Calculated properties

DFT (r2SCAN) run on Ca₅Zn₄Ge (110) in P4/mmm, 7.6 Å thin film finished: electron work function = 3.13 eV
DFT (PBEsol) run on Hf4NbN5 in I4/m, (001) surface, 6.7 Å film finished: surface energy σ = 1.66 J/m2